Simulation summary

compound	symmetry	system	functional	remark	result
bare a-InGaZnO4	-	C atom (bonded to 3 H and N; one of 6 alike) of intact adsorbed In(NMe2)3, coverage 0.86 per nm²	r2SCAN on r2SCAN+rVV10 geometries	one small patch, and a learned potential made the glass	Bader charge of C (ground state) 0.36 e; Bader charge of C (with the core hole, counting its charge) -0.78 e; adsorbate's gain of Bader electrons with the core hole (which overstates the charge transfer) 0.16; range of the initial-state C 1s shifts over the like atoms (highest less lowest) 0.69 eV
bare NiSi(010) surface, indexed in Pnma with b as the shortest axis	-	reaction [C4H9S]* + HfCl4 → Cl* + [C4H9S]HfCl3* at a full inhibitor layer of butanethiol (bound by BuSH → C4H9S* + H*; 4.4 per nm²), 1.13 nm² cell	rev-vdW-DF2//r2SCAN+rVV10	not checked against measurements; other bonds change too; the slab has a lower form	reaction energy (from the separated reactants to the adsorbed products) -0.63 eV; reaction energy (from the separated reactants to the separated products) 1.30 eV
unimolecular decomposition MoO2Br⁻ → O⁻ + MoOBr in vacuum	-	-	ωB97M-V//ωB97X-D3(BJ)	not checked against measurements; unsure, as CCSD(T) disagrees; a ground state's spin is unsure	dissociation energy at 0 K 7.23 eV
rutile TiO2	-	nearest-neighbor H_i–H_i pair, charge +2, C1 symmetry, local vibrational mode: the 3rd highest of 4, a bend or wag of H across its bond to O	PBEsol at r2SCAN's lattice	the perfect host has unstable modes in r2SCAN	harmonic wavenumber 1032 cm-1
gaseous GeFCl3⁻	-	doublet, anion of: trichlorofluorogermane	ωB97X-D3(BJ)	-	largest Cl-Ge-F angle 100 degrees
gas-phase reaction InMe3(NH2Me) → InMe3 + MeNH2	-	-	PBE0-D3(BJ)	this method missed its lab check	bond dissociation enthalpy at 298 K 69.2 kJ/mol; reaction entropy at 298 K and 1 bar 151 J/(mol K)
beta-Si3N4	P63/m, #176	nearest-neighbor C_Si–C_N pair, charge -1, on the N site with 3 Si at 1.73 to 1.74 Å, atom: Si with 3 N at 1.73 to 1.75 Å and 1 C at 1.81 Å, 1.8 Å from the defect	r2SCAN ΔSCF	such values missed their lab check; the frozen core may make Si's shifts 10 to 20% too large	core-level Si 2p binding-energy shift (relative to the perfect crystal) -1.07 eV; initial-state part of the Si 2p shift (relative to the perfect crystal) -0.94 eV; final-state (screening) part of the Si 2p shift (relative to the perfect crystal) -0.13 eV
gaseous MoH2F4	-	name: tetrafluorodihydridomolybdenum	PBE0-D3(BJ)//ωB97X-D3(BJ)	not checked against measurements	vertical ionization energy 11.83 eV; adiabatic ionization energy (the cation is rearranged) 8.24 eV; vertical electron affinity 2.73 eV; adiabatic electron affinity 3.28 eV; anion vertical detachment energy 3.84 eV
gas-phase dissociative electron attachment e⁻ + nPrSH → CH3CH2CH2S + H⁻	-	parent molecule: 1-propanethiol	CCSD(T)//ωB97X-D3(BJ)	not checked against measurements	thermochemical threshold energy at 0 K 2.95 eV
Si-decorated Σ9 [1-10] (221) symmetrical tilt GB in CsCl-type NiAl (Si on Ni sites)	-	1.35 solute atoms per nm²	RPBE	not checked against measurements; a lower structure may exist	segregation energy from the same sort of site in bulk NiAl (negative if bound) (most stable site) -1.54 eV
HfF4 + CH3 → HfF3 + CH3F (abstraction, gas phase)	-	-	PW6B95-D3(BJ)//ωB97X-D3(BJ)	the same calculation in ωB97M-V missed its lab check on transition metals' reaction enthalpies; strong spin-orbit coupling is left out	reaction enthalpy at 298 K 187.9 kJ/mol
gas-phase addition reaction of MoO2I2 with Si2H6 giving MoO(SiH3O)(SiH3)I2	-	-	transition-state theory with Eckart tunneling on ωB97M-V//ωB97X-D3(BJ)	not checked against measurements; may be far slower at low pressure	log10 of the reaction probability per collision (100 °C, high-pressure limit) -23.4; log10 of the reaction probability per collision (200 °C, high-pressure limit) -19.6; log10 of the reaction probability per collision (300 °C, high-pressure limit) -17.2; log10 of the reaction probability per collision (400 °C, high-pressure limit) -15.4
3C-SiC	F-43m, #216	Ni_Si, charge +2, no free-carrier scattering, 1e20 defects/cm³	r2SCAN + T-matrix and Boltzmann transport	this method missed its lab check on dopants that give free carriers; the defect's scattering is probably a little low; may not be converged in the phonon mesh	lattice thermal conductivity at 300 K (with only the defect's force-constant change) 322 W/(m K)
gas-phase reaction Sn(NiPr2)4 → Sn(NiPr2)3 + NiPr2	-	-	ωB97M(2)//PBE0-D3(BJ)	not checked against measurements	bond dissociation enthalpy at 298 K 206.0 kJ/mol
CH3Cl on the Si-terminated (111) surface of NiSi2	-	-	detailed balance with unit sticking on r2SCAN+rVV10//rev-vdW-DF2	the same calculation in rev-vdW-DF2 missed its lab check on binding energies	log10 of the desorption rate constant in s⁻¹ (200 °C) 12.0; log10 of the desorption rate constant in s⁻¹ (300 °C) 12.3; log10 of the desorption rate constant in s⁻¹ (400 °C) 12.4
monoclinic ZrO2	-	C_O, charge -2, on the O site with 4 Zr at 2.15 to 2.27 Å	DFT-r2SCAN	-	Bader charge of Zr (mean over 3 atoms 2.1 Å from the defect's centre) 2.50 e; Bader charge of Zr (one atom 2.2 Å from the defect's centre) 2.50 e; Bader charge of O (one atom 2.6 Å from the defect's centre) -1.29 e; Bader charge of O (mean over 2 atoms 2.7 Å from the defect's centre) -1.36 e; Bader charge of O (mean over 2 atoms 2.8 Å from the defect's centre) -1.35 e; Bader charge of O (mean over 2 atoms 3.0 Å from the defect's centre) -1.31 e
wurtzite-type Al0.67Sc0.33N with gallium substituted on 16.7% of the cation sites	-	(0001) film at +2% biaxial strain, one quasi-random Al24Sc16Ga8N48 cell	DFT-PBEsol	not checked against measurements	lattice constant a 3.339 Å; lattice constant c 4.895 Å
one rhodium atom on free-standing monolayer 1H-MoS2 with a vacancy of one molybdenum and three of its sulfur neighbours (cut from the upper face)	-	-	r2SCAN+rVV10	this method missed its lab check; the top is a crossing of two electronic states	energy relative to the free atom (at the transition state for passing through) -6.51 eV; energy relative to bulk Rh (at the transition state for passing through) -0.73 eV; energy relative to an adatom on the pristine sheet (at the transition state for passing through) -3.53 eV
CH2CHCC adsorbed on Mo(321)	-	-	optB88-vdW//rev-vdW-DF2	the same calculation in rev-vdW-DF2 missed its lab check	formation energy (against CH4(g) and H2(g)) 2.68 eV
the gas-phase dissociative ionization e⁻ + YCl2I → YCl2⁺ + I + 2 e⁻	-	-	ωB97M-V//ωB97X-D3(BJ)	not checked against measurements	thermochemical threshold energy at 0 K 10.37 eV
reactant complex of the gas-phase reaction Hf(N(CH3)2)3Cp + SiH3OH → Hf(N(CH3)2)2(OSiH3)Cp + HN(CH3)2	-	singlet; second reactant: a molecular model of a lone silanol, in its smallest model; surface modeled: silica	ωB97M-V//ωB97X-D3(BJ)	not checked against measurements	enthalpy at 298 K relative to the separated reactants -59.4 kJ/mol
In/Ta co-doped tetragonal ZrO2 (P42/nmc) with 12.5% In and 12.5% Ta on the cation sites	-	stress-free, one quasi-random Zr24In4Ta4O64 cell	r2SCAN+rVV10	-	effective coordination number of In 5.9; mean bond length of In 2.171 Å; effective coordination number of Zr 6.4; mean bond length of Zr 2.141 Å; effective coordination number of Ta 5.4; mean bond length of Ta 1.984 Å
Ti(cyclo[CCHCHCHCH])Cl3 adsorbed on N/Ti-terminated TiN(100)	-	-	rev-vdW-DF2	this method missed its lab check	formation energy (against Ti(s), CH4(g), HCl(g) and H2(g)) -1.46 eV
isolated slab with 12 metal-atom layers built from bulk ferroelectric Pca21 Hf0.5Zr0.5O2 in the (001) orientation	-	polar axis c, Hf and Zr in alternate planes, 1×2 cell, with 1 × (O²⁻ added on the positive face and O²⁻ taken off on the negative face) per 53 Å² cell	one-shot HSE06 on r2SCAN+rVV10 orbitals and geometries	not checked against measurements; the k-mesh can miss a band edge	electron affinity (from the bulk band edge, polarization's positive face) 2.50 eV; electron affinity (from the bulk band edge, polarization's negative face) 2.67 eV